Within RPBE//r2SCAN+rVV10, the etch step (*O)SiF3 + MeOH(g) → *OH + SiF3(OCH3)(g) (MeOH breaking the last Si-O back bond; once the site has reacted with 1 HF) on (0001)-oriented α-quartz (SiO<sub>2</sub>) with 9.7 × 10¹⁴ geminal surface hydroxyls per cm² (in-plane cell area of 1.44 nm²) (remark: not checked against measurements; a better way to the gas may need less) is found to have a desorption energy of the gaseous product of -0.67 eV.